DFT results

| Compound | System | Theory | Remark | Result |
|---|---|---|---|---|
| a-InGaZnO (In:Ga:Zn = 2:1:3) | In atom (neighbours O at 2.06, 2.09, 2.21, 2.36 and 2.41 Å; H at 1.86 Å; nearest metal Zn at 3.11 Å; 1.86 Å from the defect) at interstitial H (charge -1; as H on metal; nearest metals In at 1.9 Å, In at 2.5 Å, In at 2.5 Å, Zn at 2.5 Å and Ga at 2.7 Å) | LAK ΔSCF on r²SCAN geometries | not checked against measurements; a learned potential made the glass; usually not the lowest form at this charge; without the cell's charged background, about 0.2 eV higher per unit of positive charge | core-level In 3d binding-energy shift (relative to its element's mean in the defect-free film) -0.27 eV |
| H/Si(100)-(2×1) with H-Si-Si-H dimers | etch step (*Si)2(*SiH)Si• + NF3(g) → (*Si)2(*SiH)SiF + NF2(g) (the dangling bond taking F from NF3), 1.18 nm² supercell | r²SCAN+rVV10 | not checked against measurements | adsorption energy before reaction (negative if bound) -0.17 eV; reaction energy (from the separated reactants to the separated products) -3.25 eV; reaction energy (from the separated reactants to the adsorbed products, before desorption) -3.43 eV; desorption energy of the gaseous product 0.18 eV |